DFT results

P63mc GaN containing 1.2×10²¹ cm⁻³ of Zn_Ga substitutional defects (2.78% of Ga sites), neutral dopants in a periodic supercell, undoped r2SCAN lattice parameters, without SOC
functional: TASK on r2SCAN geometries
remark: not checked against measurements
Bloch spectral weight of the unfolded band at the Fermi level E_F: 64 %
Zn band character at E_F: 8.4 %
replaced-atom character of the undoped band at the Fermi surface: 0.6 %

3C polytype of SiC (F-43m) with boron substituting for 6.25% of the carbon at a dopant density of 3.0×10²¹ cm⁻³, neutral dopants in a periodic supercell, undoped r2SCAN lattice parameters, without SOC
functional: LAK on r2SCAN geometries
remark: not checked against measurements
Bloch spectral weight of the unfolded band at the Fermi level E_F: 57 %
B band character at E_F: 18 %
replaced-atom character of the undoped band at the Fermi surface: 4.5 %